First-principles data

Formula & Case & Method & Remark & Result \\
\hline
hydroxylated m-ZrO2(-111) surface (4.5 bridging OH/nm²) & reaction O-H* + Zr(NMe2)4 → O-Zr(NMe2)3* + HNMe2 (Zr(NMe2)4 = tetrakis(dimethylamido)zirconium) at a full inhibitor layer of (dimethylamino)trimethylsilane (bound by SiMe3(NMe2) + H* → SiC3H9* + C2H7N; 3.0 per nm²), 1.33 nm² surface unit cell, gas-phase pressure of 10 Pa & transition-state theory on HSE06-D3(BJ)//r2SCAN+rVV10 & not checked against measurements; a higher saddle may lie on the way; no saddle was found; the products lie above the transition state; with estimated vibrations & log10(r_net / s⁻¹) per site at 150 °C, competing reactions neglected -42.4; log10(r_net / s⁻¹) per site at 250 °C, competing reactions neglected -35.7; log10(r_net / s⁻¹) per site at 350 °C, competing reactions neglected -31.1 \\
gaseous SnMe(OMe)2 & name: dimethoxo(methyl)tin & ωB97X-D3(BJ) & - & zero point energy (ZPE) 3.233 eV \\